Within r²SCAN-D4/SMD//B3LYP-D4, aqueous-phase scission of the germanium–oxygen bond in Ge(OH)₂F-OGe(OH)₃ (a molecular model for GeO₂) by H₃PO₄ (extra explicit waters: 3, etchant: 1 M, mechanism: associative) (remark: this method missed its lab check) is found to have a Gibbs free energy of the product complex relative to the separated reactants at 25 °C of 7.6 kJ mol⁻¹.